Calculated properties

PET-MAD-S 1.6 (machine-learned potential) predicts that MgLi2SiTe4 (I-42m) has an elastic constant C44 of 15.19 GPa, a Poisson's ratio (Hill average) of 0.303, a longitudinal speed of sound in a polycrystal of 3.386 km/s, a transverse speed of sound in a polycrystal of 1.800 km/s and an elastic Debye temperature of 192.3 K.